First-principles data

Compound & Space group & Case & Method & Remark & Result \\
\hline
low-density a-InGaZnO4 (ρ = 5.53 g/cm³) & - & H atom (neighbours Zn at 1.63 Å (which has 3 O), In at 1.89 Å (4 O); nearest O at 2.73 and 2.77 Å) at an O vacancy holding two H (charge 0; as two H on metals; the missing O was bonded to 1 In, 1 Ga and 1 Zn; nearest metals Zn at 2.6 Å, In at 2.6 Å, Ga at 2.7 Å, Zn at 2.9 Å and Zn at 3.2 Å) & HSE06 on r2SCAN geometries & such values missed their lab check, which had only other elements; a learned potential made the glass & C_Q (e²qQ/h) of ²H 0.084 MHz; asymmetry parameter of the nuclear quadrupole interaction 0.12 \\
unsupported 7-cation-layer ZrO2 (001) slab cleaved from the tetragonal P42/nmc phase & - & indices in the a, b, c = 3.6, 3.6, 5.2 Å setting, adsorbate-free & r2SCAN+rVV10 & not checked against measurements & effective coordination number (ECN) in cation layer 1 from the surface, top and bottom averaged 4.6; effective coordination number (ECN) in cation layer 2 from the surface, top and bottom averaged 5.8; effective coordination number (ECN) in cation layer 3 from the surface, top and bottom averaged 6.3; effective coordination number (ECN) in cation layer 4 from the surface, top and bottom averaged 6.4 \\
Si(100)-(2×1), with one Cl on each dimer atom & - & surface Si atom (bonded to 2 Si, and to 2 O of the adsorbate; 1.1 Å below the adsorbate-free surface's top heavy atom) beside intact adsorbed RuO4, coverage 0.85 per nm² & r2SCAN+rVV10 & at best metastable, as a reacted form is lower; a bond of the surface opens & shortest Si–Si bond length 2.38 Å; max. Si-Si bond distance 2.44 Å; shortest Si–O bond length to the adsorbate 1.69 Å; d_max(Si–O_ads) 1.70 Å \\
amorphous GaZnO_x (Ga/Zn = 1/1) & - & Zn atom (bonded to 4 O; 2.62 Å from the defect) at an O vacancy (charge +2; the missing O was bonded to 1 Ga and 3 Zn; nearest metals Ga at 2.5 Å, Zn at 2.6 Å, Zn at 2.7 Å, Zn at 2.8 Å and Ga at 3.6 Å) & HSE06 on r2SCAN geometries & such values missed their lab check; a learned potential made the glass; includes a lasting rearrangement of the glass & nuclear quadrupole coupling constant C_Q of ⁶⁷Zn -20.5 MHz \\
the gas-phase reaction [BFCl2]2 → 2 BFCl2 & - & - & ωB97M-V//PBE0-D3(BJ) in PySCF & not checked against measurements; the dimer is a loose pair & ΔH_298K of dissociation 6.9 kJ mol⁻¹ \\
m-HfO2 (111) slab in vacuum (P21/c, 2 cation layers) & - & no adsorbates & r2SCAN+rVV10 & not checked against measurements & effective coordination number (ECN) in cation layer 1 from the surface, top and bottom averaged 5.5 \\
self-trapped holes (a peroxide at charge +2) in amorphous In-Zn oxide (In:Zn = 1:3) & - & on atoms within a few Å of an O site at the top of the valence band, originally bonded to Zn at 1.93 Å, Zn at 1.96 Å, Zn at 1.97 Å, Zn at 2.01 Å, Fermi level at the conduction band minimum, against the perfect film & HSE06 (relaxed in HSE06) & a learned potential made the glass; not checked against measurements, and a related check on crystals missed; one site in one model & formation energy at charge +2 2.85 eV \\
a-SiO2 (4.1 OH/nm²) & - & band of the Si-O stretch of O bonded to Hf and Si (mixed with the bend of OH bonded to Hf and Si; motion of the slab's own bonds; the lower in wavenumber of 2 such; one mode per cell) at the reacting site before the step O-H* + (O)2HfCl2* → (O)3HfCl* + HCl (earlier: HfCl4 binds at O-H and loses Cl as HCl, then the grafted group loses Cl as HCl to another O-H), cell area 1.5 nm² & DFT-PBEsol & one small patch, and a learned potential made the glass & average bond length for the stretching mode 1.614 Å \\
β-silicon nitride & P63/m, hexagonal & boron substitutional on silicon next to a carbon substitutional on nitrogen, charge 0, on the N site with 3 Si at 1.73 Å, atom: Si with 3 N at 1.72 to 1.74 Å and 1 C at 1.89 Å, 1.9 Å from the defect & PBEsol ΔSCF on r2SCAN geometries & such values missed their lab check; the frozen core may make Si's shifts 10 to 20% too large & ΔEB(Si 2p) relative to the perfect crystal -0.31 eV \\
a Ga vacancy near the interface of Al2O3 on GaN(0001) & - & 6.1 Å into the GaN from interface 1, the Ga face, (0001), of GaN against Al2O3, at a site bonded to 4 N & hybrid DFT (HSE06) & one site in one model; the defect moves or rebonds away from this site; this method missed its lab check & Fermi level position above the GaN VBM where the stable charge state changes between +4 and +3 0.09 eV; E_CBM(GaN) − ε(+4/+3) 3.12 eV; (+4/+3) charge transition level above the VBM of amorphous Al2O3 0.46 eV; Ec − E(+4/+3), amorphous Al2O3 4.98 eV; Fermi level position above the GaN VBM where the stable charge state changes between +3 and 0 0.87 eV; E_CBM(GaN) − ε(+3/0) 2.34 eV \\
HCOOH(ads) → COOH(ads) + H(ads) on Rh(111) at a CO precoverage of 6.0 nm⁻² & - & surface cell area 1.01 nm² & rev-vdW-DF2 & this method missed its lab check on clean surfaces' barriers; any barrier to entering the layer is left out & apparent activation barrier, referenced to the gas-phase reactant -0.45 eV \\
O-vacancy defect in an a-In-Ga-O film composition of In:Ga = 1:2 (atomic) & - & averaged across samples, EF at the CBM, relative to half the O2 energy & HISS & a learned potential made the glass; not checked against measurements & E_f + Em (lowest formation energy, long-range migration barrier), q = +2 4.94 eV \\
trimolybdenum silicide & Pm-3n, cubic & interstitial hydrogen atom & RPBE + defect scattering theory & not checked against measurements & dilute-limit defect resistivity per at.% 1.15 μΩ cm per at.% \\
polar orthorhombic (Pca21) HfO2 with Al on 6.25% of the cation sites, Ti on 3.12% of the cation sites and compensating vacancies on 1.56% of the O sites & - & stress-free, one quasi-random Hf29Al2TiO63 cell, uniform polarization reversal with the polar and spacer layers swapping roles & DFT (r2SCAN) & the same calculation in r2SCAN+rVV10 missed its lab check; real films switch at far lower fields & intrinsic coercive field from the maximum slope of the switching path, forward 10.2 MV/cm; homogeneous-switching coercive field from the path's steepest slope, backward 6.9 MV/cm \\
bare Ru(0001) versus 4H-SiC(0001), with one H on each top Si atom & - & initial uptake of bis(ethylcyclopentadienyl)ruthenium after the inhibitor aniline (100 Pa; a full layer wherever it stays), precursor at 10 Pa & transition-state theory on rev-vdW-DF2//r2SCAN+rVV10 (no better than guessing on published processes) & this method missed its lab check on sticking probabilities; first steps on ideal surfaces, not a film's selectivity; this approach missed its lab check on selectivity; uptake on H-terminated SiC is rough; uptake on Ru(0001) may be too high & log10 of the uptake rate on Ru(0001) over that on H-terminated SiC (150 °C) 37.3; log10 of the uptake rate on Ru(0001) over that on H-terminated SiC (250 °C) 31.0; log10 of the uptake rate on Ru(0001) over that on H-terminated SiC (350 °C) 26.5 \\
a-InGaZnO (In:Ga:Zn = 1:3:6) & - & Ga atom (bonded to 4 O; 3.59 Å from the defect) at an O vacancy holding one H (charge +1; as H on metal; the missing O was bonded to 1 Ga and 3 Zn; nearest metals Zn at 1.7 Å, Zn at 1.9 Å, Zn at 2.2 Å, Ga at 2.9 Å and Zn at 2.9 Å) & DFT (r2SCAN) & such values missed their lab check; a learned potential made the glass & ⁷¹Ga quadrupole coupling constant (C_Q) 11.6 MHz; asymmetry parameter of the nuclear quadrupole interaction 0.14 \\
titanium disilicide & Fddd, orthorhombic & vacancy-mediated iron diffusion, occupying the Ti lattice site, associated with a missing Ti atom, lattice constants in the order c > b > a & DFT (r2SCAN) & - & QB(Fe, TS) from Bader charge analysis -0.15 e; magnetic moment of Fe at the transition state 1.12 μ_B; defect relaxation volume in the saddle-point configuration -2.1 Å3; minimum Fe-Si distance at the transition state 2.33 Å \\
sapphire (aluminium oxide) & - & interstitial carbon atom, N↑ − N↓ equivalent to 1 μB at q = +1 and 0 μB at q = 0, higher-lying local minimum at q = +1 & HSE06 + one-dimensional multiphonon theory & one charge is never the lowest (negative U); depends on where the coupling is taken; such values missed their lab check badly, and real capture can be far faster & hole capture cross section by direct multiphonon emission at 300 K for the defect in charge state 0 2e-22 cm²; hole capture cross section by direct multiphonon emission at 150 K for the defect in charge state 0 1.5e-22 cm²; hole capture cross section by direct multiphonon emission at 450 K for the defect in charge state 0 5.8e-22 cm²; direct multiphonon rate coefficient for hole capture at T = 300 K into the defect with initial charge q = 0 1.6e-15 cm³/s; activation energy of the hole capture cross section near 300 K for charge state 0 0.04 eV \\
polar orthorhombic Hf0.5Zr0.5O2 (space group 29) with cation-site Al at 6.25% and compensating O vacancies on 1.56% of the O sublattice & - & εxx = εyy = +3% referred to the polar phase's (001) plane, this phase's own lowest-energy orientation, one SQS realization, Hf15Zr15Al2O63 & HSE06 on r2SCAN+rVV10 geometries & not checked against measurements & calculated VBM–CBM gap (counting any defect levels) 5.08 eV \\
zinc-blende SiGe & F-43m & vacancy of Ge, an ordered alloy, charge -3, spin 1/2, about C2v symmetry, nucleus: Ge with 4 Si at 2.41 to 2.46 Å, 4.35 Å from the atom with the most spin, mean of 4 alike & r2SCAN on HSE06 geometries & a lower, rearranged state exists; the state is in doubt & spin density integrated over the atom's Voronoi cell 0.013 electrons \\
interstitial hydrogen in an a-Ta2O5 stack contacted on both sides by TiN(001) electrodes, with an O excess of 5.2 nm⁻² & - & separation of 2.4 Å from the electrode's top atomic plane facing interface 1, areal concentration 8.6×10¹³ cm⁻² & DFT (r2SCAN) & one site in one model; not checked against measurements & E_f at the electrode's EF (H2 molecule reference) -0.31 eV \\
wurtzite aluminum nitride & - & carbon substitutional on nitrogen, charge-state-specific ground-state geometry & hybrid DFT (HSE06) & not checked against measurements & V_rel (q = 0) 3.8 Å3; slope of the defect formation energy versus biaxial strain in the (001) plane (tensile positive) for charge state 0 -135 meV/%; rate of change of the formation energy with uniaxial-stress tensile strain along [100], q = 0, lowest value over orientations -52 meV/%; dE_f/dε for uniaxial stress ∥ [100] (ε > 0 in tension, q = 0, max. over orientations) -46 meV/% \\
adsorbed H2Se on unpassivated Ge(100) with a p(2×2) buckled-dimer reconstruction & - & coverage 0.78 per nm², reacted: split into SeH (on Ge) and H (on Ge), 1 Se-H bond opened & r2SCAN+rVV10 & this method missed its lab check; other products may be lower & reactive chemisorption energy, gas-phase reference (negative = exothermic) -1.76 eV \\
gas-phase reaction MoOF3 + NH3 → MoOF2(NH2) + HF & - & - & ωB97M(2)//PBE0-D3(BJ) & not checked against measurements; the saddle lies below the separated products; the barrier from the reactants' complex may be much higher & enthalpy of activation at 298 K (one step, relative to separated reactants) 17.4 kJ mol⁻¹ \\